formula & space group & system & method & remark & result & measured \\
\hline
TiZrSi$_{4}$ & Pm & - & DFT-PBEsol & - & density of states within about 0.4 eV of the Fermi level 0.274 states/eV per atom & - \\
Na$_{2}$Si$_{2}$Se$_{5}$ & Cmcm & $\mathrm{V_{Si}}^{0}$ (site 1 of 2), supercell of 36 atoms & DFT-PBEsol & - & mean outward shift of the defect site's first shell of neighbours -0.067 Å; largest shift of a host atom 0.867 Å & - \\
HfTiGa2As2 & C2 & Nb substituting for Ti, 1 in 6 & DFT-PBEsol & - & density of states within about 0.4 eV of the Fermi level 0.309 states/eV per atom & - \\
AgCd & Pm-3m & - & WC & - & calculated band gap 0.00 eV & band gap 0 eV (metallic, no gap) \\
GeBrI & P3m1 & - & HSE06@PBE & - & calculated smallest direct gap 2.839 eV & - \\
Ta$_{2}$NbC$_{3}$ & I4/mmm & (001)-oriented surface, film thickness 13.5 Å & DFT-PBEsol & doubtful: it includes the strain energy of another functional's geometry & surface energy 1.81 J/m2 & - \\
cubic InN & - & - & SevenNet-l3i5 (machine-learned potential) & - & shear modulus (Hill average) 46.25 GPa; Young's modulus (Hill average) 123.6 GPa; elastic constant C11 160.2 GPa; elastic constant C12 108.7 GPa; elastic constant C44 68.42 GPa; Poisson's ratio (Hill average) 0.336 & - \\
hcp Au & P6$_{3}$/mmc & (10$\bar{1}$0)-oriented surface, film thickness 15.1 Å & PET-OMat-S (machine-learned potential) & - & surface energy 0.64 J/m2 & Au (fcc, Fm-3m): mean surface energy 1.4 J/m² (solid surface tension) \\
TiP-type ZrAs & P6$_{3}$/mmc & $\mathrm{H_{i}}^{0}$, supercell of 32 atoms & DFT (LDA) & - & density of states within about 0.4 eV of the Fermi level 0.374 states/eV per atom & - \\
MgB$_{2}$Si$_{2}$ & Pnnm & $\mathrm{N_{Si}}$, doped with 25% nitrogen & DFT-PBEsol & - & lattice constant a 5.331 Å; lattice constant b 7.411 Å; lattice constant c 3.075 Å; mean distance from the doped site to its 3 nearest neighbours 1.635 Å; change in volume per atom -10.56 % & - \\
GeSi2N4 & P21/m & (010) surface, 4.4 Å film & DFT-PBEsol & - & electron affinity 5.25 eV & - \\
Li$_{2}$GaAlO$_{4}$ & C222$_{1}$ & - & DFT-PBEsol & - & energy of formation -2.40 eV/atom & - \\
Si$_{2}$CO$_{6}$ & C2 & $\mathrm{Sb_{Si}}$, doped with 25% antimony & HSE06@PBE & - & calculated widest gap near the Fermi level 3.098 eV; calculated gap between filled and empty levels 1.537 eV; net spin moment of the cell 1 μB; largest spin moment on one atom 0.205 μB & - \\
Cd5S3Se2 & R3m & In substituting for Cd (site 1 of 5), 6.67% In & TPSS & doubtful: the moment doesn't fit the electron count, so bands are partly filled on this k-mesh & net spin moment of the cell 0.706 μB; largest spin moment on one atom 0.111 μB & - \\
VNbO4 & I41md & (110) surface, 9.4 Å film & DFT-HSE06 & doubtful: this k-mesh is coarse for a metal & ionization energy 6.98 eV & - \\
ZnSnO$_{3}$ & R32 & $\mathrm{Zn_{Sn}}^{0}$, supercell of 40 atoms & PBE+U & - & net spin moment of the cell 2 μB; largest spin moment on one atom 0.229 μB & - \\
InGaO$_{3}$ & R$\bar{3}$ & (0001)-oriented surface, film thickness 18.8 Å & PBE+D3(BJ) & - & electron affinity 4.53 eV & - \\
HfZrGeSnO$_{8}$ & I$\bar{4}$ & $\mathrm{H_{i}}^{0}$, 24-atom supercell, referenced to the pure elements & DFT-PBE & doubtful: it includes the strain energy of another functional's geometry & defect formation energy 2.96 eV & - \\
MnCl$_{2}$ & Ccce & - & r2SCAN+rVV10 & - & largest spin moment on one atom 4.395 μB & - \\
rhombohedral CdSnO$_{3}$ & - & (0001)-oriented surface, film thickness 5.0 Å & DFT-PBE & - & calculated band gap 2.04 eV & bulk CdSnO3 (ilmenite, R-3): band gap 3.07 eV \\
Hf$_{2}$RuNi & Fm$\bar{3}$m & (110)-oriented surface, film thickness 9.1 Å & rVV10 & doubtful: it includes the strain energy of another functional's geometry & surface energy 1.93 J/m2 & - \\
Hf$_{4}$TiS$_{10}$ & C2/m & sheet, 2 ML & DFT (LDA) & - & mean electron mass 0.56 m_e & - \\
GeSi$_{2}$ & P3m1 & (11$\bar{2}$0)-oriented surface, 3.9 Å layer with hydrogen surface passivation & DFT-PBE & - & calculated band gap 2.14 eV & - \\
FeB4 & Pnnm & - & DFT-PBE & - & density of states within about 0.2 eV of the Fermi level 0.314 states/eV per atom & - \\
Fe$_{2}$CoO$_{3}$ & I4/mmm & (001)-oriented surface, film thickness 19.0 Å & DFT-PBE & - & calculated band gap 0.00 eV & - \\
InBAs$_{2}$ & P3m1 & - & MACE-MPA-0 (machine-learned potential) & - & volume 21.5 Å³/atom & - \\
ZnSiN2 & P3m1 & neutral Si vacancy, 36-atom cell & PBE+D3(BJ) & doubtful: the moment doesn't fit the electron count, so bands are partly filled on this k-mesh & net spin moment of the cell 2.222 μB; largest spin moment on one atom 1.018 μB & - \\
YAuSn & P6$_{3}$mc & (10$\bar{1}$0)-oriented surface, film thickness 16.3 Å & DFT-r2SCAN & doubtful: it includes the strain energy of another functional's geometry & surface energy 1.39 J/m2 & - \\
Pd$_{4}$Ni$_{2}$Si$_{3}$ & Amm2 & (010)-oriented surface, film thickness 15.9 Å & DFT-r2SCAN & - & work function 4.71 eV & - \\
Pb$_{2}$SO & - & sheet & DFT-PBEsol & doubtful: it includes the strain energy of another functional's geometry & energy of mixing from PbO and PbS as such sheets 280.0 meV/atom & - \\
HfMo & Cmmm & (010)-oriented surface, film thickness 14.7 Å & DFT-PBEsol & - & density of states within about 0.2 eV of the Fermi level 1.070 states/eV per atom & - \\
Cd2SSe & P3m1 & - & PBE0@PBE & - & calculated band gap 2.36 eV & - \\